Computed values

B2GP-PLYP-D3(BJ)//ωB97X-D3(BJ) gives the gas-phase dissociative ionization e⁻ + SiMe2(NEt2) → SiMe(NEt2) + CH3⁺ + 2 e⁻ (remark: not checked against measurements) a minimum energy thermochemically required for the reaction at 0 K of 11.79 eV.
DFT (r2SCAN) gives the Nb vacancy on Al/Nb-terminated D022 Al3Nb(112) (ideal cut) (remark: not checked against measurements; a lower path may exist; uses lower magnetic states in which it wasn't relaxed) an unstable-mode frequency at the saddle point, [11-1] hop (magnitude) of 1.9 THz.
HISS predicts that interstitial H next to interstitial H in alpha-quartz SiO2 (P3221) (net spin 1 μB at charge -1 and 0 μB at charge -2) (remark: one charge is never the lowest (negative U); the pair isn't bound at some charges; this method missed its lab check) has a (−/2−) charge transition level above the VBM of 6.55 eV and a (−/2−) charge transition level below the CBM of 2.42 eV.
r2SCAN+rVV10 predicts that the reaction O-H* + Sn(NMe2)4 → O-Sn(NMe2)3* + HNMe2 (first ligand exchange) on hydroxylated rutile SnO2(110) with 4.7 on-top OH and 4.7 bridging OH per square nanometre (slab model with a 1.29 nm² lateral cell) (remark: not checked against measurements; sensitive to the slab's thickness) has a pre-reaction adsorption energy, negative when bound of -1.09 eV.
HISS gives an O vacancy near the interface of monoclinic-phase HfO2(001) on an amorphous SiO2 layer (depth 1.5 Å into m-HfO2 measured from interface 1, 3 Hf neighbours) (remark: one site in one model; shallow levels aren't counted) a stable charge q for EF at the VBM of monoclinic HfO2 of 2 e and a thermodynamically stable charge q with EF at EC of monoclinic HfO2 of -1 e.
r2SCAN + Boltzmann transport with a constant relaxation time predicts that Co2Si2Zr (No. 139) (r2SCAN-relaxed structure) (remark: this method missed its lab check on Hall coefficients for a constant mean free path) has an initial slope dρ_H/dB of the ordinary Hall resistivity for B ∥ a at 295 K (negative if electron-like) of 1.39 ×10⁻¹⁰ m³/C, an ordinary part of the weak-field Hall coefficient at 295 K for H//c (RH < 0 if electron-like) of 1.61 ×10⁻¹⁰ m³/C and an orientationally averaged weak-field ordinary Hall coefficient at 295 K of 1.47 ×10⁻¹⁰ m³/C.
DFT (r2SCAN) gives polar orthorhombic (Pca21) HfO2 with Zr on 25% of the cation sites, with the dopants filling adjacent cation planes in turn, normal to the polar phase's a axis (stress-free, Hf24Zr8O64 cell, uniform polarization reversal with oxygen crossing the cation planes, through Pbcm) (remark: the same calculation in r2SCAN+rVV10 missed its lab check; real films switch at far lower fields) a theoretical intrinsic coercivity from the steepest slope of the polarization-reversal path, forward of 17.3 MV/cm and a backward-switching intrinsic Ec, from the steepest gradient of the energy–polarization path of 17.4 MV/cm.
r2SCAN+rVV10//rev-vdW-DF2 predicts that *MoO2Cl → *MoOCl + *O on Mo5Si3(110) (Si-terminated) (remark: the same calculation in rev-vdW-DF2 missed its lab check; the saddle has no imaginary mode on a rigid slab) has a forward activation barrier from the adsorbed reactant of 0.48 eV.
ωB97X-D3(BJ) gives gaseous InMe2(AsH3) (name: (arsine)dimethylindium) a stockholder (Hirshfeld) charge on In of 0.24 e, a stockholder (Hirshfeld) charge on each methyl ligand of -0.21 e, a Hirshfeld charge on the arsine ligand of 0.18 e, an integrated spin density on the In atom (Hirshfeld partitioning) of 0.70, a Hirshfeld spin population ρ_spin of each coordinated methyl group of 0.11 and a Hirshfeld spin population on the arsine ligand of 0.08.
r2SCAN+rVV10 gives the reaction GaCl3(g) → GaCl2* + Cl* (dissociative adsorption) at two bonded surface atoms (bare Ge and bare Ge) on otherwise hydrogen-terminated Ge(110) surface (slab model with a 1.36 nm² lateral cell) a d(Ga-Ge) of the new bond, product of 2.41 angstrom and a d(Cl-Ge) of the new bond, product of 2.20 angstrom.
DFT (PBEsol) predicts that the band of the bend of OH bonded to two Al (the highest in wavenumber of 3 such; 4 modes per cell) at the reacting site after the step O-H* + MoF6 → O-MoF5* + HF on hydroxylated α-Al2O3(0001) slab bearing 15.3 bridging OH per square nanometer of surface (computational cell 1.4 nm² in area) (remark: not checked against measurements; the product may have lower forms; rough, from few k-points) has a per-cell infrared absorption intensity summed over x and y in the surface plane of 660 km/mol.
r2SCAN+rVV10//rev-vdW-DF2 predicts that the reaction cyclo[C(CH2CH3)CH2CH2CHCH]* → EtCpH* + H* on Al-terminated RuAl(100) (EtCpH: 1-ethylcyclopentadiene) (remark: the same calculation in rev-vdW-DF2 missed its lab check) has a forward activation barrier from the adsorbed reactant of 1.25 eV.
DFT (PBEsol) predicts that wurtzite AlN with Ca on 16.7% of the cation sites and Zr on 16.7% of the cation sites ((0001) film at +2% biaxial strain, one quasi-random Al32Ca8Zr8N48 cell) (remark: not checked against measurements) has a longitudinal bulk acoustic wave velocity along the c axis, open circuit of 7.64 km/s.
LAK on r2SCAN geometries predicts that an O atom (bonded to 2 In and 2 Zn; 3.21 Å from the defect) at an O vacancy holding one H (charge +1; as H on metal; the missing O was bonded to 3 In; nearest metals In at 2.1 Å, In at 2.2 Å, In at 2.6 Å, Zn at 3.3 Å and Zn at 3.5 Å) in amorphous mixed oxide of indium, gallium and zinc in the atomic proportions 3:1:2 (remark: such values missed their lab check; a learned potential made the glass) has a nuclear quadrupole coupling constant C_Q of ¹⁷O of 3.82 MHz.
LAK on r2SCAN geometries predicts that an O atom (bonded to 1 Ga and 2 Zn; 3.27 Å from the defect) at interstitial H (charge +1; as a hydroxyl; nearest metals Ga at 2.4 Å, Zn at 2.7 Å, Zn at 2.9 Å, Zn at 2.9 Å and Ga at 3.1 Å) in amorphous InGaZnO4 of low density (5.24 g/cm³) (remark: such values missed their lab check; a learned potential made the glass) has a nuclear quadrupole coupling constant C_Q of ¹⁷O of 4.73 MHz.
r2SCAN+rVV10 predicts that a 2-atom Ir nanocluster on the Si(100)-(2×1) surface whose dimer atoms are each terminated by one H (lowest energy found, reactions with the surface allowed) (remark: this method missed its lab check; it reacts with the surface, and a lower structure may well be missing) has a cluster binding energy per atom vs. separated adatoms on the surface (positive = bound) of 0.14 eV, a per-atom energy with the bulk metal as zero of 1.66 eV and a binding energy per atom relative to free atoms (positive = bound) of 5.92 eV.
PBEsol (partly with r2SCAN force constants) + T-matrix and Boltzmann transport predicts that O at the P position in zinc-blende boron phosphide (No. 216) (+1 charge state, 1 × 10²⁰ defects per cm³, excluding phonon scattering by free carriers) (remark: the same calculation in r2SCAN missed its lab check on dopants that give free carriers) has a mean rate of pure mass-difference scattering of phonons by defects at 1.5 THz of 0.0087 ns⁻¹, a mean rate of pure mass-difference scattering of phonons by defects at 2 THz of 0.028 ns⁻¹, a mean rate of pure mass-difference scattering of phonons by defects at 3 THz of 0.14 ns⁻¹, a mean rate of pure mass-difference scattering of phonons by defects at 4 THz of 0.47 ns⁻¹, a mean rate of pure mass-difference scattering of phonons by defects at 6 THz of 3.1 ns⁻¹ and a mean rate of pure mass-difference scattering of phonons by defects at 8 THz of 14 ns⁻¹.
harmonic transition-state theory on rev-vdW-DF2 gives the reaction CHNH2* → CNH2* + H* on Al/Rh-terminated RhAl(110) (remark: this method missed its lab check on barriers) a log10 of the forward rate constant in s⁻¹ at 200 °C of 7.2, a log10 of the forward rate constant in s⁻¹ at 300 °C of 8.2, a log10 of the forward rate constant in s⁻¹ at 400 °C of 8.9 and a lg(k_rev/s⁻¹) at 300 °C, site-normalised, unit coverages of 5.1.
r2SCAN ΔSCF on r2SCAN+rVV10 geometries predicts that a surface Hf atom (bonded to 6 O, and to O of the adsorbate; 1.1 Å below the adsorbate-free surface's top heavy atom) beside intact adsorbed MeOH on clean monoclinic HfO2(001) surface (adsorbed at a surface density of 0.95 × 10¹⁴ per cm²) (remark: its lab check passed, but had no case like this; the surface is metastable, as it has a lower form; at best metastable, as a reacted form is lower; less sure for a transition metal in a compound) has a hafnium 4f7/2 core-electron binding energy shift (ΔCEBE) from the same level in the substrate of 0.12 eV, a Hf 4f7/2 CLS in the initial-state approximation, relative to the substrate peak of -0.02 eV and a final-state term of ΔEB(Hf 4f7/2) relative to the substrate peak of 0.14 eV.
ωB97M-V//r2SCAN+rVV10 predicts that the reaction Hf* + 4 F* + 2 CH3COOH(g) → Hf vacancy + HfF2(CH3COO)2(g) + 2 HF(g) at a top Hf atom (originally bonded to 6 F) on HfF4 (100) (periodic surface cell, 1.52 nm² in area) (remark: r2SCAN+rVV10 missed its lab check on which materials etch) has a total reaction energy per atom removed of 3.69 eV.
DFT (PBEsol) gives MgNi2Sn (Fm-3m) (r2SCAN structure) an average carrier speed at the Fermi level of 6.95 ×10⁵ m/s.
DD-PBE0 predicts that interstitial H in non-crystalline In-Zn oxide of metal ratio In:Zn = 5:1 (EF = E_CBM, μ = ½E(H2)) (remark: a learned potential made the glass; not checked against measurements) has a formation energy standard deviation among defect sites, charge +1 of 0.26 eV and a standard deviation of the formation energy over sites in charge state -1 (only hydride configurations counted for charge -1) of 0.36 eV.
r2SCAN+rVV10 predicts that Hf0.5Zr0.5O2 (Pca2₁) doped with Ce at 6.25% of the cation sublattice (-3% biaxial strain relative to the polar phase's (001) plane, lowest-energy orientation for this phase, one Hf15Zr15Ce2O64 SQS cell) has an average volume per cation of 33.47 Å3 and a mean of the two in-plane normal stresses (positive in tension) of -5.1 GPa.
r2SCAN+rVV10 gives a free-standing (210) film of 16 cation layers cut from rock salt (Fm-3m) MgO (bare) (remark: this method missed its lab check) an interlayer relaxation between cation layers 1 and 2 relative to the bulk (numbered from the surface, averaged over both faces) of 2.1 %, an interlayer relaxation between cation layers 2 and 3 relative to the bulk (numbered from the surface, averaged over both faces) of -21.9 %, an interlayer relaxation between cation layers 3 and 4 relative to the bulk (numbered from the surface, averaged over both faces) of 15.7 %, an interlayer relaxation between cation layers 4 and 5 relative to the bulk (numbered from the surface, averaged over both faces) of -3.0 %, an interlayer relaxation between cation layers 5 and 6 relative to the bulk (numbered from the surface, averaged over both faces) of -0.8 % and an interlayer relaxation between cation layers 6 and 7 relative to the bulk (numbered from the surface, averaged over both faces) of 0.6 %.
HSE06 on r2SCAN+rVV10 geometries gives the tetragonal (P42/nmc) phase of Hf0.5Zr0.5O2 with cation-site Nb on 12.5% of cation sites and anion-site N on 6.25% of anion sites (cell and ions relaxed to zero stress, single Hf14Zr14Nb4O60N4 SQS cell) (remark: the same calculation in r2SCAN+rVV10 missed its lab check) a ΔE relative to the polar Pca2_1 phase of 38.5 meV per formula unit.
DFT (PBEsol) predicts that Pt randomly substituted for Si in platinum silicide (PtSi) (No. 62) (c = 3.0/100 per lattice site, or 6% relative to Si sites only) (remark: the perfect host distorts too) has a N(EF) of 0.25 states/(eV atom).
harmonic transition-state theory on r2SCAN+rVV10//rev-vdW-DF2 predicts that the reaction TiCl4* + H* → TiCl3* + HCl* on Si-terminated C54-TiSi2(111) (remark: the same calculation in rev-vdW-DF2 missed its lab check on barriers) has a log10 of the forward rate constant in s⁻¹ at 200 °C, per site at unit coverages of -0.5, a log10 of the forward rate constant in s⁻¹ at 300 °C, per site at unit coverages of 1.9, a log10 of the forward rate constant in s⁻¹ at 400 °C, per site at unit coverages of 3.6 and a lg(k_rev/s⁻¹) at 300 °C, site-normalised, unit coverages of 9.2.
transition-state theory on optB88-vdW//r2SCAN+rVV10 predicts that tetrakis(dimethylamido)hafnium adsorbed on a full inhibitor layer of benzotriazole (bound by benzotriazole + NH2* → C6H4N3* + NH3; 3.4 per nm²), less one molecule per cell, on a-Si3N4 surface bearing 4.3 NH2 groups and 4.3 NH groups per nm² (1.16 nm² periodic slab, gas held at 10 Pa) (remark: not checked against measurements; one patch of a glass that a learned potential made; the slab has a lower form; with estimated vibrations) has a lg θeq for molecular adsorption at 250 °C, with no reactions considered of -2.8.
ωB97M-V/SMD//B3LYP-D4 predicts that the cleavage of the Ge–Si bond by aqueous HF2⁻ in the GeH(GeH3)(SiH3)-SiH3 cluster model of SiGe (reactants plus 3 explicit H2O, etchant conc. 1 M, direct non-adduct route) (remark: this method missed its lab check; ωB97M-V's barriers for Ge and SiGe are far above those from measured etch rates) has a Gibbs free energy of activation ΔG‡ at 25 °C for the greatest climb from the reactants or any previously reached minimum of 167.4 kJ mol⁻¹, a decadic logarithm of the Eyring–Polanyi rate per bond in s⁻¹ at 25 °C with etchant at 1 mol dm⁻³ of -16.5 and a log_10 of the second-order transition-state theory rate constant per bond in M⁻¹ s⁻¹ (25 °C, dilute limit) of -16.5.
DFT (PBEsol) gives an isolated Ru adatom at the B-type step of Ru(0001), triangular microfacet, with every third step-edge site occupied by Al (remark: functionals disagree on its spin; the added element's arrangement is assumed) a relative energy of the lower-edge step site (terrace = 0) of -0.566 eV.
CCSD(T)//ωB97X-D3(BJ) predicts that the gas-phase dissociative electron attachment e⁻ + As(iPr)Cl2 → AsCl2⁻ + iPr (remark: not checked against measurements; a ground state's spin is unsure) has a minimum energy thermochemically required for the reaction at 0 K of 0.78 eV.
ωB97M-V//r2SCAN+rVV10 gives SiH3(NMe2) adsorbed on chlorinated rutile TiO2(110), with 2.6 terminal Cl and 2.6 bridging Cl per nm² (associative (non-dissociative) adsorption at 0.87 nm⁻²) (remark: not checked against measurements; depends on the slab's thickness; at best metastable, as a reacted form is lower in r2SCAN+rVV10) an adsorption energy, defined as E(adsorbate/surface) − E(surface) − E(free adsorbate) of -1.00 eV.